Simulation summary

According to transition-state theory on HSE06-D3(BJ)//r²SCAN+rVV10, the reaction O-H* + Ru(tmm)(CO)3 → O-Ru(CO)3(tmm·H)* (Ru(tmm)(CO)3 = tricarbonyl(trimethylenemethane)ruthenium) on methylated a-SiO₂ representing SiOCH, with surface densities of 2.8 nm⁻² for Si-CH₃ and 1.4 nm⁻² for OH (1.45 nm² supercell, gas pressure 10 Pa) (remark: r2SCAN+rVV10 missed its lab check on sticking probabilities; one patch of a glass that a learned potential made; the product can fall back, so it assumes a further step that takes 1 s; the saddle may be that of another motion; the slab may have a lower form) has a log10 of the net rate per site in s⁻¹, ignoring competing reactions (150 °C) of -6.5, a log10 of the net rate per site in s⁻¹, ignoring competing reactions (250 °C) of -6.9, a log10 of the net rate per site in s⁻¹, ignoring competing reactions (350 °C) of -8.0 and a log10 of the net rate per site in s⁻¹, ignoring competing reactions (450 °C) of -8.8.
According to transition-state theory on optB88-vdW//r²SCAN+rVV10, the reaction HfCl4 → HfCl3* + Cl* at a full inhibitor layer of pyrrole (bound by pyrrole → C4H4N* + ½ H2; 4.7 per nm²) on clean (110) surface of tungsten (1.48 nm² supercell, gas pressure 10 Pa) (remark: not checked against measurements; the product can fall back, so it assumes a further step that takes 1 s; with estimated vibrations) has a log10 of the net rate per site in s⁻¹, ignoring competing reactions (150 °C) of -18.7, a log10 of the net rate per site in s⁻¹, ignoring competing reactions (250 °C) of -17.8 and a log10 of the net rate per site in s⁻¹, ignoring competing reactions (350 °C) of -17.2.
At the transition-state theory on r²SCAN+rVV10 level, the reaction [C6H5N]H* + AlEt3 → [C6H5N]AlEt2* + C2H6 (AlEt3 = triethylaluminium) at a full inhibitor layer of aniline (bound by aniline → C6H6N* + ½ H2; 1.9 per nm²) on clean (0001) surface of ruthenium (1.57 nm² supercell, gas pressure 10 Pa) (remark: not checked against measurements; a higher saddle may lie on the way; with estimated vibrations) shows a log10 of the net rate per site in s⁻¹, ignoring competing reactions (150 °C) of -0.7, a log10 of the net rate per site in s⁻¹, ignoring competing reactions (250 °C) of 1.9 and a log10 of the net rate per site in s⁻¹, ignoring competing reactions (350 °C) of 3.4.
At the transition-state theory on r²SCAN+rVV10 level, the reaction O-H* + Ru(cymene)(chd) → O-Ru(cymene)(chd·H)* (Ru(cymene)(chd) = (1,3-cyclohexadiene)(p-cymene)ruthenium) on amorphous TiO₂ with 4.1 OH per 100 Å² of surface (1.46 nm² supercell, gas pressure 10 Pa) (remark: this method missed its lab check on sticking probabilities; a lower path may exist; one patch of a glass that a learned potential made; the product can fall back, so it assumes a further step that takes 1 s) shows a log10 of the net rate per site in s⁻¹, ignoring competing reactions (150 °C) of 3.3, a log10 of the net rate per site in s⁻¹, ignoring competing reactions (250 °C) of -0.3, a log10 of the net rate per site in s⁻¹, ignoring competing reactions (350 °C) of -2.9 and a log10 of the net rate per site in s⁻¹, ignoring competing reactions (450 °C) of -4.7.